Computed values

Crystal, Space group, Case, Functional, Remark, Result
4H-carborundum, -, "P–vacancy defect pair (PSi–VSi), 4H polytype, charge 0, spin 3/2, on the hexagonal site of Si and the quasi-cubic site of Si, about Cs symmetry, nucleus: Si with 4 C at 1.83 to 1.91 Å, 1.83 Å from the atom with the most spin", r²SCAN on HSE06 geometries, -, atomic spin population (Voronoi partitioning) 0.007 electrons
monoclinic HfO2, P21/c, "Sn on Hf's site, charge -1, spin 1/2, about C1 symmetry, nucleus: Hf with 7 O at 2.06 to 2.23 Å, 4.0 Å from the atom with the most spin, mean of 2 alike", hybrid DFT (HSE06), this charge is never the stable one, atomic spin population (Voronoi partitioning) 0.009 electrons; d-projected spin magnetization within the atom's PAW sphere 0.009 electrons
diamond cubic elemental silicon, -, "substitutional Cd dopant (CdSi), charge 0, spin 1, about C3v symmetry, nucleus: Si with 4 Si at 2.33 to 2.36 Å, 4.71 Å from the atom with the most spin, mean of 3 alike", r²SCAN on HSE06 geometries, the ground state is unsure, atomic spin population (Voronoi partitioning) 0.015 electrons
α-quartz silicon(IV) oxide, -, "C–Sn defect pair (CO–SnSi), charge +1, spin 1/2, about C1 symmetry, nucleus: Sn with 2 O at 1.97 to 2.30 Å, part of the defect, 3.03 Å from the atom with the most spin", hybrid DFT (HSE06), this charge is never the stable one, atomic spin population (Voronoi partitioning) 0.021 electrons; site-projected net spin of s character (PAW sphere) 0.003 electrons; Np↑ − Np↓ in the atom's PAW sphere 0.018 electrons
beta-trisilicon tetranitride, "P6_3/m, hexagonal", "Ti–vacancy defect pair (TiSi–VN), charge -3, spin 1, on the N site with 3 Si at a mean 1.74 Å, about Cs symmetry, nucleus: Ti with 3 N at 2.02 to 2.11 Å and 2 Si at 2.48 Å, part of the defect and with the most spin", hybrid DFT (HSE06), the ground state is unsure, atomic spin population (Voronoi partitioning) 1.297 electrons; site-projected net spin of s character (PAW sphere) 0.012 electrons; Np↑ − Np↓ in the atom's PAW sphere 0.039 electrons; d-projected spin magnetization within the atom's PAW sphere 1.044 electrons